With r2SCAN+rVV10, we obtain for NiMnSe2 (P4/mmm) a principal EFG component Vzz at the Ni site of 0.68 ×10²¹ V/m², an asymmetry parameter of the electric field gradient at Ni of 0.97, an absolute value of eQV_zz/h at the nickel nucleus of 2.65 MHz, a highest NQR transition frequency for Ni of 1.52 MHz, a principal EFG component Vzz at the Mn site of -0.22 ×10²¹ V/m² and an asymmetry parameter of the electric field gradient at Mn of 0.08.